Computed values

Crystal; Space group; Case; Functional; Remark; Substitution energy [eV]
ScPt2Zn3; P6/mmm; Ti substituting for Sc, 1 in 6; PET-OMat-S (machine-learned potential); -; 1.20
monoclinic As4 Sc5 Se1; C2/m; Bi_As center (site 2 of 2), site fraction 1/12; MACE-MPA-0 (machine-learned potential); -; 1.99
hexagonal Au4 Cu1 Sn3; P-6m2; Cd_Cu center, site fraction 1/4; optB86b-vdW; doubtful: it includes the strain energy of another functional's geometry; -0.89
hexagonal Sr1 Zn2; P6/mmm; Ga_Zn center, site fraction 1/24; WC; doubtful: it includes the strain energy of another functional's geometry; -0.71
kesterite Cu₂ZnGeS₄; I-4; Na_Zn center, site fraction 1/4; LAK; doubtful: it includes the strain energy of another functional's geometry; 0.26
hexagonal Pt1 Si3 Y2; P6/mmm; Ge_Si center, site fraction 1/12; r2SCAN+SOC; -; 0.27
tetragonal Au3 Ga1 La2 Zn4; P-4m2; In_Zn center (site 1 of 3), site fraction 1/16; r2SCAN+SOC; doubtful: it includes the strain energy of another functional's geometry; -0.13
Al6AsSb5; C2; Sn substituting for Sb (site 2 of 3), 1 in 20; GGA-PBEsol; doubtful; 1.07
trigonal La1 O6 Ru1 Sb1; P312; Fe_Ru center, site fraction 1/6; HSE; -; -1.23
Ta6CoSn2; P31m; Bi substituting for Sn, 1 in 6; r2SCAN+SOC; doubtful: it includes the strain energy of another functional's geometry; 1.38
Si4CGe3; I-42m; P substituting for C, 1 in 8; PET-MAD-S 1.6 (machine-learned potential); -; -0.62
Zr2CrIr2CuAl2; P-4m2; In substituting for Ir (site 2 of 2), 1 in 8; r2SCAN+rVV10; doubtful: it includes the strain energy of another functional's geometry; 3.25
Hf8C3N4; C2/m; Si substituting for C (site 1 of 2), 1 in 6; GGA-PBEsol; -; 3.77
Sr2AuAl7; P4mm; Ga substituting for Al (site 1 of 5), 1 in 28; GGA-PBEsol; -; -0.33
Ag2ZnSnS4; I-42m; Cu substituting for Ag, 1 in 8; r²SCAN; -; -0.25
orthorhombic SiSe2; Ibam; Li substituting for Si, 1 in 12; HSE06+D3(BJ); doubtful: it includes the strain energy of another functional's geometry; 2.84
monoclinic Br1 Cl2 O1 Ta1; C2/m; S_Cl center (2-fold site), site fraction 1/12; optB88-vdW; doubtful: it includes the strain energy of another functional's geometry; 2.30
NbRu3Si2; P4/mmm; W substituting for Nb, 1 in 4; r²SCAN; -; 0.54
GeBi2Te4; R-3m; Ag substituting for Ge, 1 in 4; PET-OMat-S (machine-learned potential); doubtful: it includes the strain energy of another functional's geometry; 0.17
Br6 Cd1 Mn2; -; Se_Br center in a sheet, site fraction 1/24; r²SCAN; -; 1.88
S4 Sn1 Te1; -; Bi_Sn center in a sheet, site fraction 1/12; r2SCAN+rVV10; doubtful: it includes the strain energy of another functional's geometry; 1.09
Ga8PAs7; I-42m; Ge substituting for Ga (next to 3 As and 1 P), 1 in 16; PET-MAD-S 1.6+D3(BJ) (machine-learned potential); -; 1.03
tetragonal B1 Ge1 Na1 O4; I-4; Zn_Na center, site fraction 1/8; GGA-PBEsol; -; 3.60
MoP; P3m1; Ta substituting for Mo, 1 in 18; PET-MAD-S 1.6 (machine-learned potential); -; -0.39